When hexagonal strontium monoaluminate [P6$_{3}$] is calculated with a switching path (energies and Berry phases in r²SCAN), the intrinsic coercive electric field E$_{c}$ is 12.4 MV/cm.

When TaO$_{2}$(OH) [Ima2] is calculated with a switching path (energies and Berry phases in r²SCAN+rVV10), the intrinsic coercive electric field E$_{c}$ is 10.0 MV/cm.

We ran a switching path (energies and Berry phases in r²SCAN) on BNT (NaBiTi$_{2}$O$_{6}$) [R3] and found that its intrinsic coercive electric field E$_{c}$ is 7.2 MV/cm.

We ran a switching path (energies and Berry phases in r²SCAN) on SrNb2O6 [R3] and found that its intrinsic coercive electric field E$_{c}$ is 2.5 MV/cm.

We ran a symmetry test for polarity (on r²SCAN's structure) on rhombohedral tetraaluminium tricarbide [R$\bar{3}$m] and found that its intrinsic coercive electric field E$_{c}$ is 0.0 MV/cm.

We ran a symmetry test for polarity (on r²SCAN's structure) on Fe$_{2}$InO$_{4}$ [C2/m] and found that its intrinsic coercive electric field E$_{c}$ is 0.0 MV/cm.

When SbAsO$_{3}$ [Pna2$_{1}$] is calculated with a switching path (energies and Berry phases in r²SCAN+rVV10), the intrinsic coercive electric field E$_{c}$ is 11.9 MV/cm and the ratio of the ideal switching field to the depolarizing field P/ε0 is 1.61 %.

When Sb$_{4}$AsF$_{15}$ [Ama2] is calculated with a switching path (energies and Berry phases in r²SCAN), the intrinsic coercive electric field E$_{c}$ is 20.6 MV/cm.

When Li$_{2}$TaVO$_{6}$ [R3] is calculated with a switching path (energies and Berry phases in r²SCAN), the intrinsic coercive electric field E$_{c}$ is 16.9 MV/cm.

We ran a switching path (energies and Berry phases in r²SCAN) on polar Dion–Jacobson phase CsNdNb$_{2}$O$_{7}$ and found that its intrinsic coercive electric field E$_{c}$ is 9.3 MV/cm.

When BiAsF6 [R3] is calculated with a switching path, the intrinsic coercive electric field E$_{c}$ is 29.1 MV/cm.

We ran a switching path (energies and Berry phases in r²SCAN+rVV10) on aluminium oxide hydroxide (AlO(OH)) [Pmn2$_{1}$] and found that its intrinsic coercive electric field E$_{c}$ is 20.4 MV/cm.

When PbGe$_{5}$Te$_{6}$ [P3m1] is calculated with a switching path (energies and Berry phases in r²SCAN+rVV10), the intrinsic coercive electric field E$_{c}$ is 2.3 MV/cm.

When K$_{2}$ZrTe$_{3}$ [Cmc2$_{1}$] is calculated with a switching path (energies and Berry phases in r²SCAN+rVV10), the intrinsic coercive electric field E$_{c}$ is 4.5 MV/cm.

When Pb$_{2}$DyTaO$_{6}$ [C2] is calculated with a switching path (energies and Berry phases in PBEsol), the intrinsic coercive electric field E$_{c}$ is 5.7 MV/cm.